Computed values

[DD-PBE0 on HSE06 geometries] monoclinic hafnium oxide, F-Nb pair (F_{O}–Nb_{Hf}), charge 0, spin 1, on the O site with 3 Hf at a mean 2.08 Å, about C1 symmetry, nucleus: Hf with 7 O at 2.04 to 2.26 Å, 3.33 Å from the atom with the most spin (remark: hardly checked against measurements for such a metal; the isotropic part lacks core polarization): isotropic ¹⁷⁷Hf hyperfine coupling a = 3.65 MHz, axial ¹⁷⁷Hf hyperfine coupling b (A∥ = a + 2b) = -0.10 MHz
[DD-PBE0 on HSE06 geometries] wurtzite aluminum nitride, Ge-Hf pair (Ge_{Al}–Hf_{Al}), charge -1, spin 1/2, about Cs symmetry, nucleus: Hf with 4 N at 2.00 to 2.23 Å and 1 Ge at 2.59 Å, part of the defect and with the most spin (remark: hardly checked against measurements for such a metal; the orbital term is left out, and may be large; the isotropic part lacks core polarization): isotropic ¹⁷⁷Hf hyperfine coupling a = -20.7 MHz, axial ¹⁷⁷Hf hyperfine coupling b (A∥ = a + 2b) = -8.64 MHz
[DD-PBE0 on HSE06 geometries] HfZrO4 (Pc), W on Hf's site next to interstitial H, polar orthorhombic phase, Hf and Zr in alternate (001) planes, charge -2, spin 1/2, about C1 symmetry, nucleus: Hf with 7 O at 2.03 to 2.31 Å, 3.83 Å from the atom with the most spin (remark: hardly checked against measurements for such a metal; the isotropic part lacks core polarization): isotropic ¹⁷⁷Hf hyperfine coupling a = 2.86 MHz, axial ¹⁷⁷Hf hyperfine coupling b (A∥ = a + 2b) = 0.13 MHz
[PBEsol on HSE06 geometries] zircon-type hafnium silicate, P-H pair (P_{Si}–H_{i}), charge -1, spin 1/2, about C1 symmetry, nucleus: Hf with 8 O at 2.09 to 2.33 Å, 3.76 Å from the atom with the most spin (remark: this charge is never the stable one; the isotropic part lacks core polarization): isotropic ¹⁷⁷Hf hyperfine coupling a = 13.3 MHz, axial ¹⁷⁷Hf hyperfine coupling b (A∥ = a + 2b) = 1.99 MHz